{"formula": "2H-aluminum nitride", "case": "Ca_Al-Li_Al, charge -2, spin 1/2, about Cs symmetry, nucleus: Li with 4 N at 1.98 to 2.07 Å, part of the defect, 2.07 Å from the atom with the most spin", "xc": "HSE06 hybrid DFT", "⁷Li isotropic hyperfine coupling constant [MHz]": -3.50, "lithium-7 axial hyperfine parameter (A∥ − a_iso)/2 [MHz]": 2.60, "quadrupole coupling constant χ(⁷Li) [MHz]": -0.20, "asymmetry parameter η": 0.34, "site spin magnetisation (Voronoi-cell integration) [electrons]": 0.003}
{"formula": "monoclinic gallium oxide", "case": "Al_Ga-Li_Ga, charge +1, spin 3/2, on the Ga site with 4 O at a mean 1.84 Å and the Ga site with 6 O at a mean 2.00 Å, about C1 symmetry, nucleus: Li with 4 O at 1.82 to 1.94 Å, part of the defect, 1.94 Å from the atom with the most spin", "xc": "r2SCAN on HSE06 geometries", "remark": "the ground state is unsure", "⁷Li isotropic hyperfine coupling constant [MHz]": -3.13, "lithium-7 axial hyperfine parameter (A∥ − a_iso)/2 [MHz]": -0.57, "quadrupole coupling constant χ(⁷Li) [MHz]": 0.17, "site spin magnetisation (Voronoi-cell integration) [electrons]": -0.011}
{"formula": "wurtzite zinc oxide", "sg": "P63mc, hexagonal", "case": "Li_Zn-V_Zn, charge -1, spin 1, about C1 symmetry, nucleus: Li with 4 O at 1.92 to 1.99 Å, part of the defect, 1.99 Å from the atom with the most spin", "xc": "DD-PBE0 on HSE06 geometries", "⁷Li isotropic hyperfine coupling constant [MHz]": -1.48, "lithium-7 axial hyperfine parameter (A∥ − a_iso)/2 [MHz]": 1.44, "quadrupole coupling constant χ(⁷Li) [MHz]": -0.14, "site spin magnetisation (Voronoi-cell integration) [electrons]": -0.002}
{"formula": "wurtzite gallium nitride", "case": "Al_Ga-Li_Ga, charge -1, spin 1/2, about C1 symmetry, nucleus: Li with 3 N at 1.96 to 1.98 Å, part of the defect, 2.45 Å from the atom with the most spin", "xc": "HSE06 hybrid DFT", "⁷Li isotropic hyperfine coupling constant [MHz]": -6.40, "lithium-7 axial hyperfine parameter (A∥ − a_iso)/2 [MHz]": 2.45, "quadrupole coupling constant χ(⁷Li) [MHz]": -0.40, "asymmetry parameter η": 0.06, "site spin magnetisation (Voronoi-cell integration) [electrons]": 0.018, "s contribution to the site's PAW-sphere spin magnetisation [electrons]": -0.001}